First-principles data

| compound | space group | method | result | observed |
|---|---|---|---|---|
| NaNpSbO$_{6}$ | P312 | r2SCAN | cell volume per atom 14.3 Å3/atom | - |
| strontium bismuth iodide (Sr$_{4}$Bi$_{3}$I) | Im-3m | r2SCAN+rVV10 | mass per unit volume 6.55 g/cm^3; cohesive energy E$_{c}$ 3.22 eV/atom; density of states at the Fermi level 0.422 per eV per atom | - |
| zirconium bromide (ZrBr$_{2}$) | R-3m | r2SCAN+rVV10 | mass per unit volume 5.58 g/cm^3; energy relative to the most stable decomposition products -63 meV atom⁻¹; cohesive energy E$_{c}$ 4.50 eV/atom | ZrBr2 (phase not stated): density = 5 g/cm³ |
| magnesium nickel oxide (MgNi$_{3}$O$_{7}$) | P-1 | r2SCAN | bulk elastic modulus 87 GPa | - |